First-principles data

Formula & System & Functional & Remark & C$_{44}$ [GPa] & C$_{55}$ [GPa] & C$_{66}$ [GPa] \\
\hline
polar orthorhombic (Pca21) HfO2 with Mg on 6.25% of the cation sites and compensating vacancies on 3.12% of the O sites & stress-free, one quasi-random Hf30Mg2O62 cell, single domain, axis 1 the long one and 3 along the polarization as counted from fluorite & PBEsol & not checked against measurements & 76 & 79 & 106 \\